| formula | space group | case | experimental value | functional | remark | result |
|---|---|---|---|---|---|---|
| amorphous Al2O3 with 7.2 OH per nm² | - | reaction OH* + EtOH → OEt* + H2O (EtOH = ethanol), 1.11 nm² cell | - | rev-vdW-DF2//r2SCAN+rVV10 | r2SCAN+rVV10 missed its lab check on barriers; one patch of a glass that a learned potential made; the slab has a lower form | activation barrier relative to the adsorbed state 0.92 eV; ΔE‡ relative to the separated reactants -0.12 eV |
| cubic Ir | Fm-3m | N interstitial, under 1 bar of N2, if no compound forms | - | r2SCAN+rVV10 on rescaled r2SCAN geometries | the same calculation in r2SCAN missed its lab check on heats of solution | log₁₀ c_eq (dissolved N atoms per host atom, T = 100 °C) -44.0; log₁₀ c_eq (dissolved N atoms per host atom, T = 400 °C) -26.4; log₁₀ c_eq (dissolved N atoms per host atom, T = 800 °C) -18.2 |
| isolated silver adatom at a B step on Ag(111) | - | - | - | transition-state theory on RPBE with r2SCAN+rVV10's prefactor | the same calculation in r2SCAN+rVV10 missed its lab check on barriers | hop frequency per pathway for crossing the descending step at 25 °C 8.6e+07 s⁻¹; hop frequency per pathway for crossing the descending step at 100 °C 6e+08 s⁻¹; hop frequency per pathway for crossing the descending step at 250 °C 5.6e+09 s⁻¹; hop frequency per pathway for crossing the descending step at 400 °C 1.9e+10 s⁻¹ |
| SiI2 adsorbed on Ni-terminated δ-Ni2Si(100) (axes b < a < c) | - | - | - | rev-vdW-DF2 | a bond is so stretched that an adsorbate may be little more than its pieces | ΔE_ZPE upon adsorption 0.02 eV; net charge of the adsorbed species by Bader analysis 0.04 e; work function change upon adsorption at one adsorbate per 1.05 nm² -0.08 eV; harmonic ν_max of the adsorbate 290 cm-1 |
| TaC | Fm-3m | interstitial Ti | - | optB86b-vdW on r2SCAN geometries | not checked against measurements | solution energy of Ti relative to bulk Ti 8.78 eV |
| Mo3NiB3 | Cmcm | r2SCAN structure, axes a < b < c | - | HSE | - | ρλ along the a axis at constant λ 15.9 ×10⁻¹⁶ Ω m²; ρ₀λ product along b (constant mean free path approximation) 13.7 ×10⁻¹⁶ Ω m²; (ρ₀λ)_c, constant mean free path 15.1 ×10⁻¹⁶ Ω m²; ρλ product (constant mean free path, from the direction-averaged conductivity) 14.8 ×10⁻¹⁶ Ω m² |
| Rh | Fm-3m | - | - | r2SCAN + Boltzmann transport | - | phonon-limited electron mean free path at 295 K, calculated as ρλ divided by the phonon-limited resistivity 7.18 nm; current-weighted electron MFP at 295 K 7.86 nm |
| 4H-SiC | - | Ti-on-Si substitution, on the quasi-cubic site of Si, net spin 0 μB at charge 0 and 1 μB at charge -1 | SiC (4H, P63mc): defect level below the conduction band = 0.11 eV (for Ti, acceptor, shallower of two Ti levels), defect level below the conduction band = 0.17 eV (for Ti, acceptor, deeper of two Ti levels) | DD-r2SCAN | - | acceptor level (-/0) above E_v 3.15 eV; acceptor level (-/0) below E_c 0.36 eV |
| sphalerite ZnSe | - | Be-on-Zn substitution, neutral | - | PBEsol (partly with r2SCAN force constants) + T-matrix and Boltzmann transport | the same calculation in r2SCAN missed its lab check; a lower structure may have been missed; this charge state may not be the stable one | defect density required to reduce the lattice thermal conductivity by 10% at 300 K 7.2e+19 cm⁻³ |
| beta-Si3N4 | - | H–vacancy defect pair (H_i–V_N), charge -1, spin 1/2, on the N site with 3 Si at a mean 1.74 Å, about C1 symmetry, nucleus: Si with 1 H at 1.58 Å and 3 N at 1.74 to 1.77 Å, with the most spin | - | HSE | this charge is never the stable one; the isotropic part lacks core polarization | isotropic hyperfine constant a(²⁹Si) -525 MHz; ²⁹Si anisotropic HFCC A_aniso (A∥ = A_iso + 2A_aniso) -32.1 MHz |
| low-density a-InGaZnO4 model with ρ = 4.75 g·cm⁻³ | - | O atom (bonded to 1 In, 1 Ga and 1 Zn at 1.80 to 2.07 Å), defect-free, quenched sample 1 | - | r²SCAN | such values missed their lab check; a learned potential made the glass | NQCC C_Q for ¹⁷O 5.20 MHz; quadrupole asymmetry parameter η 0.30 |
| gas-phase reaction Ni(dmap)2 → Ni(CH3NCH2CH(CH3)O)(dmap) + CH3 | - | dmap: 1-dimethylamino-2-propoxide | - | RPBE//PBE0-D3(BJ) | not checked against measurements; a ground state's spin is unsure | reaction enthalpy Δ_rH at T = 298 K 195.3 kJ/mol |
| O-site N dopant in a-In2O3 | - | at an O site originally bonded to In at 2.06 Å, In at 2.08 Å, In at 2.19 Å, In at 2.24 Å | - | r²SCAN | a learned potential made the glass; not checked against measurements, and a related check on crystals missed; the RPA puts such levels lower in energy; one site in one model | transition level (-/+) below E_c 0.39 eV |
| a-HfO2 slab with 6.7 surface OH per nm² | - | inhibitor layer of 1,2-ethanedithiol (bound by ethanedithiol + OH* → C2H5S2* + H2O), 1.19 nm² cell | - | optB88-vdW//r2SCAN+rVV10 | r2SCAN+rVV10 missed its lab check on layers' densities and losses; one patch of a glass that a learned potential made; the full layer is unfavourable at 200 °C and 100 Pa | full-layer coverage, until sites run out or further molecules gain over 0.7 eV less than the first 3.3 molecules per nm² |
| gaseous CHBr2⁻ | - | anion of: dibromomethyl radical | - | ωB97M-V//ωB97X-D3(BJ) | - | spin multiplicity of the lowest electronic state 1 |
| bond scission of adsorbed CH3C(C)CHCCH3 that gives CH3C(C)CHCCH2* and H* on ruthenium (0001) | - | - | - | harmonic transition-state theory on optB88-vdW//rev-vdW-DF2 | the same calculation in rev-vdW-DF2 missed its lab check on barriers | log₁₀ of the forward rate constant k_f (s⁻¹) at 200 °C 9.9; log₁₀ of the forward rate constant k_f (s⁻¹) at 300 °C 10.5; log₁₀ of the forward rate constant k_f (s⁻¹) at 400 °C 10.9; log10 k_b (s⁻¹ per site, unit coverages) at 300 °C 7.6 |
| asymmetric 93° grain boundary (-1 -1 0)/(4 0 1) in C49 ZrSi2 | - | - | - | PBEsol + Landauer transport | the same calculation in r2SCAN missed its lab check on pure metals' clean boundaries | area-normalized resistance 5.29 fΩ m²; electron reflection coefficient R (mean), (-1 -1 0) side incidence 62.7 %; electron reflection coefficient R (mean), (4 0 1) side incidence 63.3 %; Landauer conductance per unit area 0.1192 ×10¹⁵ S/m² |
| unsupported 5-cation-layer (111) slab cleaved from ferroelectric o-Hf0.5Zr0.5O2 (Pca21) | - | polar axis c, Hf and Zr in alternate planes, with 1 × (3 O replaced by 2 N) on each face per 45 Å² cell | - | PBEsol on r2SCAN+rVV10 geometries | not checked against measurements; includes the effect of the field from its faces' net charge | excess energy normalised to surface area, averaged over both sides, taking the crystal and free NH3 and H2O at 0 K as zero 2.907 J/m^2; relative energy ΔE with the bulk m-phase (P21/c) and isolated NH3 and H2O at 0 K as reference states 878.7 meV per cation; formation energy from the clean slab per 2 N substituted for 3 O (NH3 consumed, H2O released, negative if exothermic) 4.410 eV |
| amorphous mixed oxide of indium, gallium and zinc in the atomic proportions 4:2:3 | - | O atom (bonded to 2 In, 1 Ga and 1 Zn; 3.70 Å from the defect) at interstitial H (charge -1; as a hydroxyl; nearest metals Zn at 2.5 Å, In at 2.5 Å, In at 2.5 Å, In at 2.7 Å and Zn at 2.9 Å) | - | HSE06 on r2SCAN geometries | such values missed their lab check; a learned potential made the glass; it may ionize in a larger cell; metals trap two of the electrons, and in HSE06 such forms are almost never as stable as charge +1 | NQCC C_Q for ¹⁷O 1.82 MHz |
| gaseous Hf(NMe2)3(OEt) | - | - | - | PBE0-D3(BJ) | - | molecular dipole 0.55 D; HOMO energy, E_HOMO -5.85 eV; calculated HOMO–LUMO gap 5.55 eV; ZPE correction to the electronic energy 822.6 kJ/mol; standard entropy S° at 298 K 643 J/(mol K); harmonic wavenumber of the strongest infrared band 2964 cm-1 |
| monoclinic ZrO2 | P21/c | Ru on Zr's site, net spin 1 μB at charge -3 and 0 μB at charge -4, in a metastable form at charge -4 | - | HISS | one charge is never the lowest (negative U); it has rearranged away from the named sites; such barriers missed their lab check, and real ones can be far lower | E_b,n (classical, CC diagram, q = -3 before capture) 0.18 eV; Marcus barrier for electron capture in charge state -3 0.17 eV |
| amorphous In-Zn mixed oxide with a molar In-to-Zn ratio of 1:1 | - | In atom (neighbours O at 2.15, 2.16, 2.20, 2.25, 2.25 and 2.27 Å; nearest metal Zn at 3.02 Å; 3.97 Å from the defect) at interstitial H (charge 0; as H on metal; nearest metals Zn at 1.6 Å, Zn at 1.9 Å, In at 2.4 Å, Zn at 3.1 Å and Zn at 3.2 Å) | - | r²SCAN | a learned potential made the glass; the structure isn't a minimum in HSE06; this form is never the stable one in HSE06 | s-like net spin within the atom's PAW radius -0.001 electrons; atomic p spin population (PAW sphere) -0.001 electrons; spin-up minus spin-down d occupation in the atom's PAW sphere 0.001 electrons |
| gas-phase reaction La(allyl)3 → La(allyl)2 + allyl | - | - | - | CCSD(T)//PBE0-D3(BJ) | not checked against measurements; the program warned about an electronic state | bond-breaking enthalpy at 298 K 296.8 kJ/mol |
| gas-phase dissociation Rh(MeCp)(C2H4)2 → Rh(MeCp)(C2H4) + C2H4 | - | - | - | B2GP-PLYP-D3(BJ)//ωB97X-D3(BJ) | not checked against measurements | bond cleavage energy at 0 K 1.83 eV |